Computed values

* 4H-silicon carbide, ruthenium replacing silicon, most favourable atomic arrangement for each defect charge: DFT (r2SCAN) (remark: not checked against measurements) algebraically smallest eigenvalue of Pij, the elastic dipole tensor, in the +1 charge state with EF at the valence-band edge (positive if the crystal expands) 3.7 eV, elastic dipole P_mid (intermediate eigenvalue, positive for outward expansion of the crystal), charge +1, EF = VBM 8.0 eV, largest principal value of the elastic dipole tensor in charge state +1 with the Fermi level at the VBM (positive for lattice expansion) 8.0 eV
* ferroelectric orthorhombic hafnium oxide, complex formed by nitrogen replacing oxygen and silicon replacing hafnium, most favourable atomic arrangement for each defect charge: hybrid DFT (HSE06) (remark: not checked against measurements) algebraically smallest eigenvalue of Pij, the elastic dipole tensor, in the +3 charge state with EF at the valence-band edge (positive if the crystal expands) -8.6 eV, elastic dipole P_mid (intermediate eigenvalue, positive for outward expansion of the crystal), charge +3, EF = VBM -0.4 eV, largest principal value of the elastic dipole tensor in charge state +3 with the Fermi level at the VBM (positive for lattice expansion) 2.4 eV